Computed values

| crystal | case | functional | remark | electron potential energy in vacuum outside the positive polar surface minus that outside the negative one [eV] |
|---|---|---|---|---|
| isolated slab with 8 metal-atom layers built from bulk ferroelectric Pca21 HfO$_{2}$ in the (011) orientation | polar axis c, with 5 H2O taken up on each face per 37 Å² cell | r2SCAN on r2SCAN+rVV10 geometries | not checked against measurements; some molecules are loosely bound and turn easily; sensitive to the arrangement of H | -2.50 |
| isolated slab with 8 metal-atom layers built from bulk ferroelectric Pca21 Hf$_{0.5}$Zr$_{0.5}$O$_{2}$ in the (101) orientation | polar axis c, Hf and Zr in alternate planes, with 2 H2O taken up on each face per 37 Å² cell | LDA on r2SCAN+rVV10 geometries | not checked against measurements; it may have no barrier to the lower form; sensitive to the arrangement of H; only metastable | -2.76 |
| isolated slab with 8 metal-atom layers built from bulk ferroelectric Pca21 ZrO$_{2}$ in the (001) orientation | polar axis c, with 2 H2O taken up on each face per 27 Å² cell, faces named by its polarization as cut | HSE06 on r2SCAN+rVV10 geometries | not checked against measurements; the film left that phase as it relaxed, and what it became depends on the search; sensitive to the arrangement of H | -0.68 |